PBEsol run on RuCuAl2 [P4/mmm] finished: lowest zone-center optical phonon frequency (negative if imaginary) = 147.7 cm-1
PET-OMat-S (machine-learned potential) run on hexagonal ZrRuBi [P6̄2m] finished: lowest zone-center optical phonon frequency (negative if imaginary) = -69.70 cm-1
PET-OMat-S (machine-learned potential) run on monoclinic Pd₃Cd₃Sb₂ [Pm] finished: lowest zone-center optical phonon frequency (negative if imaginary) = 45.28 cm-1
PET-OMAD-S (machine-learned potential) run on monoclinic InYAl₂N₄ [Cm] finished: lowest zone-center optical phonon frequency (negative if imaginary) = 103.2 cm-1
MACE-MPA-0 (machine-learned potential) run on rhombohedral Al₄Ga₃As₇ [R3m] finished: lowest zone-center optical phonon frequency (negative if imaginary) = 35.67 cm-1
LDA run on hexagonal Al₂NP [P6̄m2] finished: lowest zone-center optical phonon frequency (negative if imaginary) = -309.4 cm-1
PBE run on hexagonal lutetium disilicide [P6/mmm], +1.5% equibiaxial strain in (0001) finished: lowest zone-center optical phonon frequency (negative if imaginary) = 149.7 cm-1
MACE-MPA-0 (machine-learned potential) run on Sr2TiHfO6 [Amm2] finished: lowest zone-center optical phonon frequency (negative if imaginary) = 69.55 cm-1
PBEsol run on SiO2 [I41/amd], +3% biaxial strain in the (100) plane finished: lowest zone-center optical phonon frequency (negative if imaginary) = 306.9 cm-1, ⟨ε∞⟩ = 3.307; vs measured: unstrained SiO2 (α-quartz, P3121): electronic permittivity = 2.4
PET-OMat-S (machine-learned potential) run on orthorhombic Nb₂TiTaO₈ [Pmmm] finished: lowest zone-center optical phonon frequency (negative if imaginary) = 19.14 cm-1
PET-OMat-S (machine-learned potential) run on tetragonal PdFeCo₃Ni₃ [P4mm] finished: lowest zone-center optical phonon frequency (negative if imaginary) = 123.2 cm-1
LDA run on boron monoarsenide, two-dimensional (2D) nanosheet finished: lowest zone-center optical phonon frequency (negative if imaginary) = 213.7 cm-1
MACE-MPA-0 (machine-learned potential) run on thallium indium sulfide-II, under +4.5% shear between [0001] and [112̄0] finished: lowest zone-center optical phonon frequency (negative if imaginary) = 19.40 cm-1
PET-MAD-S 1.6+D3(BJ) (machine-learned potential) run on zirconium(IV) selenide, two-dimensional (2D) nanosheet finished: lowest zone-center optical phonon frequency (negative if imaginary) = 115.2 cm-1
PET-MAD-S 1.6 (machine-learned potential) run on hexagonal AlCu [P6̄m2], +1% uniaxial deformation along [11̄00] finished: lowest zone-center optical phonon frequency (negative if imaginary) = 182.2 cm-1
SevenNet-l3i5 (machine-learned potential) run on tetragonal RbKMg₂F₆ [P4/mmm] finished: lowest zone-center optical phonon frequency (negative if imaginary) = 101.4 cm-1